Crystal & Space group & System & Method & Remark & Isotropic ⁶⁹Ga hyperfine coupling a [MHz] & Axial ⁶⁹Ga hyperfine coupling b (A∥ = a + 2b) [MHz] \\
\hline
hexagonal GaN & - & Zn$_\text{Ga}$-Fe$_\text{Ga}$ pair, charge 0, spin 2, about C1 symmetry, nucleus: Ga with 4 N at 1.94 to 1.97 Å, 3.2 Å from the atom with the most spin & PBEsol on HSE06 geometries & the isotropic part lacks core polarization & 23.8 & 2.36 \\
monoclinic Ga$_2$O$_3$ & - & Mo$_\text{Ga}$ center, charge 0, spin 3/2, on the Ga site with 6 O at a mean 2.00 Å, about Cs symmetry, nucleus: Ga with 4 O at 1.82 to 1.86 Å, 3.4 Å from the atom with the most spin, mean of 2 alike & HSE06 & the isotropic part lacks core polarization & 17.9 & 0.91 \\
zinc-blende GaAs & F-43m & V$_\text{As}$-Zn$_\text{Ga}$ pair, charge -1, spin 1/2, about Cs symmetry, nucleus: Ga with 4 As at 2.45 to 2.46 Å, 4.14 Å from the atom with the most spin, mean of 2 alike & DD-PBE0 on HSE06 geometries & this charge is never the stable one; the isotropic part lacks core polarization & 153 & 5.77 \\
3C-GaP & - & Cu$_\text{Ga}$ center, charge -1, spin 1/2, about C1 symmetry, nucleus: Ga with 4 P at 2.34 to 2.37 Å, 3.87 Å from the atom with the most spin & PBEsol on HSE06 geometries & the isotropic part lacks core polarization & -20.3 & -0.60 \\